First-principles data

MACE-MPA-0 (machine-learned potential) gives PbPt₃SSnTe in R3m (superlattice with 2/2 periodicity) (remark: doubtful: it relaxed to a cell whose proportions differ from the given one's by over 8%) a V/N of 22.4 Å³/atom.
GGA-PBEsol gives BST 50/50 (BaSrTi₂O₆) in P4/mmm (superlattice with 2/2 periodicity) a V/N of 12.2 Å³/atom.
SevenNet-0 (machine-learned potential) predicts that Co₄IrPdPt₂ in P2/c (superlattice with 2/2 periodicity) has a V/N of 13.4 Å³/atom.
PET-MAD-S 1.6 (machine-learned potential) gives CNNbTa in P6̄m2 (superlattice with 4/4 periodicity) a V/N of 11.2 Å³/atom.
PET-OMat-S (machine-learned potential) predicts that Sc2In2AlGaN6 in Cm (2 + 2 superlattice) has a V/N of 13.8 Å³/atom.
LDA predicts that S₂Se₂SnZr in P3m1 (superlattice with 2/2 periodicity) has a V/N of 23.1 Å³/atom.
GGA-PBE predicts that Au₄Pt in R3̄m has a V/N of 17.4 Å³/atom.
SevenNet-l3i5 (machine-learned potential) gives GaInN₄ScY in R3̄m (superlattice with 2/2 periodicity) a V/N of 12.3 Å³/atom.